Within r2SCAN meta-GGA, a neutral Au-site vacancy in cubic Au1 Ca1 Cu4 (F4̄3m) (vs. pure elements, 24 atoms/cell) is found to have a formation energy of 1.69 eV.

A neutral Ag vacancy in AuAg (P-3m1) (36-atom cell, Au-rich) was studied in vdW-DF-C09 (remark: doubtful: it includes the strain energy of another functional's geometry), where its formation energy equals 1.27 eV.

A neutral Sr-site vacancy in tetragonal Ag5 Ga3 Sr2 (P4̄m2) (vs. pure elements, 30 atoms/cell) was studied in DFT (PBEsol), where its formation energy equals 3.14 eV.

A neutral La antisite on the Sr site in tetragonal La1 O6 Sr1 Ti2 (I4̄2m) (vs. pure elements, 40 atoms/cell) was studied in r2SCAN meta-GGA, where its formation energy equals -0.12 eV.

Within r2SCAN meta-GGA, a neutral vanadium antisite on the Al site (next to 7 Fe and 7 V) in rhombohedral Al2 Fe3 V3 (R3m) (vs. pure elements, 32 atoms/cell) (remark: doubtful) is found to have a formation energy of 1.03 eV.

A neutral Al vacancy in Sc3AlN2 (P63/mmc) (48-atom cell, from the pure elements) was studied in DFT-LDA (remark: doubtful: it includes the strain energy of another functional's geometry), where its formation energy equals 2.17 eV.

A neutral Zn vacancy (site 4 of 5) in Mg3Zn5O8 (R3m) (48-atom cell, from the pure elements) was studied in MACE-MPA-0 (machine-learned potential), where its formation energy equals 4.67 eV.

A neutral Ag antisite on the Cu site in cubic Ag1 Cu4 Sn1 (F4̄3m) (vs. pure elements, 24 atoms/cell) was studied in DFT (PBEsol), where its formation energy equals 0.46 eV.

Within DFT (PBEsol), a neutral Cu-site vacancy in cubic potassium copper trifluoride (vs. pure elements, 40 atoms/cell) is found to have a formation energy of 1.60 eV.

Within SCAN+rVV10, a neutral Ag antisite on the Sb site in monoclinic silver antimonate (AgSbO₃) (C2/m) (vs. pure elements, 30 atoms/cell) (remark: doubtful: it includes the strain energy of another functional's geometry) is found to have a formation energy of 6.25 eV.

A neutral Sn-site vacancy in hexagonal La10 Sb3 Sn3 (P6̄2m) (vs. pure elements, 32 atoms/cell) was studied in WC (remark: doubtful: it includes the strain energy of another functional's geometry), where its formation energy equals 3.33 eV.

A neutral Ti antisite on the Ta site in trigonal Mo3 Ta1 Ti2 (P3m1) (vs. pure elements, 36 atoms/cell) was studied in r2SCAN meta-GGA, where its formation energy equals 0.10 eV.

A neutral Sc interstitial in ScCu6O8 (Fm-3m) (30-atom cell, from the pure elements) was studied in r2SCAN meta-GGA, where its formation energy equals -3.67 eV.

A neutral O-site vacancy (site 1 of 3) in monoclinic Be1 O6 V2 (C2) (vs. pure elements, 36 atoms/cell) was studied in r²SCAN+D3(BJ)-ATM (remark: doubtful: it includes the strain energy of another functional's geometry), where its formation energy equals 3.47 eV.

A neutral interstitial H atom in tetragonal Ba7 Bi1 O2 Sb2 (I4/mmm) (vs. pure elements, 24 atoms/cell) was studied in PET-OMat-S (machine-learned potential), where its formation energy equals -0.52 eV.

Within r2SCAN meta-GGA, a neutral interstitial N atom in cubic Ba2 Mg1 O6 Sb1 (Fm3̄m) (vs. pure elements, 30 atoms/cell) (remark: doubtful) is found to have a formation energy of 0.85 eV.

Within r²SCAN+SOC, a neutral Nb-site vacancy (next to 3 Nb and 5 Ta) in monoclinic Nb5 Ta6 (C2/m) (supercell of 33 atoms, under tantalum-rich conditions) (remark: doubtful: it includes the strain energy of another functional's geometry) is found to have a formation energy of 3.10 eV.

A neutral W interstitial in W4MoS7Se3 (Cm) (30-atom cell, from the pure elements) was studied in r²SCAN+rVV10, where its formation energy equals 4.25 eV.

Within r²SCAN+D3(BJ), a neutral Ga-site vacancy (site 2 of 4) in orthorhombic Ga4 S1 Se3 (Pmc2₁) (vs. pure elements, 32 atoms/cell) is found to have a formation energy of 2.62 eV.

Within HSE06 hybrid DFT, a neutral Ca vacancy in Ca2Ag (I4/mcm) (24-atom cell, Ag-rich) (remark: doubtful: it includes the strain energy of another functional's geometry) is found to have a formation energy of 0.96 eV.

A neutral interstitial F atom in orthorhombic Bi1 Ir1 O8 Sc2 (Cmmm) (vs. pure elements, 24 atoms/cell) was studied in DFT (PBEsol) (remark: not the ground state), where its formation energy equals -0.84 eV.

A neutral Sn-site vacancy in monoclinic Cu2 Se1 Sn1 Te3 Zn1 (Cm) (vs. pure elements, 32 atoms/cell) was studied in r2SCAN meta-GGA, where its formation energy equals 2.27 eV.

A neutral As antisite on the Ca site (10-fold site) in triclinic As3 Ca2 Zn2 (P1̄) (vs. pure elements, 28 atoms/cell) was studied in r²SCAN+D3(BJ)-ATM, where its formation energy equals 4.54 eV.

Within HSE06 hybrid DFT, a neutral Ag-site vacancy in rhombohedral Ag2 Sr3 (R3̄) (supercell of 30 atoms, under silver-rich conditions) (remark: doubtful: it includes the strain energy of another functional's geometry) is found to have a formation energy of 0.71 eV.

A neutral O-site vacancy (site 1 of 3) in monoclinic Mn3 O8 Te1 (C2/m) (vs. pure elements, 36 atoms/cell) was studied in DFT (PBEsol) (remark: not the ground state; doubtful: the cell isn't fully relaxed), where its formation energy equals 2.92 eV.

A neutral interstitial Cu atom in monoclinic barium carbonate (P2₁/m) (vs. pure elements, 40 atoms/cell) was studied in vdW-DF2 (remark: doubtful: it includes the strain energy of another functional's geometry), where its formation energy equals 4.11 eV.

Within DFT-LDA, a neutral Ru-on-Ti antisite (site 3 of 3) in Ti3Ta2NbRu6 (P4mm) (24-atom cell, from the pure elements) (remark: doubtful: it includes the strain energy of another functional's geometry) is found to have a formation energy of 2.42 eV.

Within DFT-LDA, a neutral Mg vacancy in MgCd3O4 (Cmmm) (32-atom cell, from the pure elements) (remark: doubtful: it includes the strain energy of another functional's geometry) is found to have a formation energy of 6.81 eV.

Within r2SCAN meta-GGA, a neutral O vacancy (site 2 of 2) in Nb2VO6 (P42/mnm) (36-atom cell, from the pure elements) (remark: not the ground state) is found to have a formation energy of 6.48 eV.

Within DFT (PBEsol), a neutral Se-site vacancy (site 1 of 2) in monoclinic Cd4 S1 Se3 (C2/m) (vs. pure elements, 32 atoms/cell) (remark: doubtful: it relaxed to a cell whose proportions differ from the given one's by over 8%) is found to have a formation energy of 1.51 eV.

A neutral Zr-on-Ti antisite (site 2 of 2) in Ti2Zr2MoC5 (R3m) (40-atom cell, from the pure elements) was studied in BEEF-vdW (remark: doubtful: it includes the strain energy of another functional's geometry), where its formation energy equals 0.07 eV.

Within PET-OMAD-S (machine-learned potential), a neutral Ge interstitial in Ge2Si9C (Cm) (36-atom cell, from the pure elements) is found to have a formation energy of 3.55 eV.